When the (001) surface plane of IrY$_6$I$_{10}$ in P$\bar{1}$ (I-terminated, with I and I beneath, from the bulk band edges) is calculated with HSE06, the ionization energy is 4.29 eV.
We ran r²SCAN+U on NiMg$_7$O$_8$ in P4/mmm and found that its shortest Mg–O bond length is 2.09 Å and its shortest Ni–O bond length is 2.10 Å.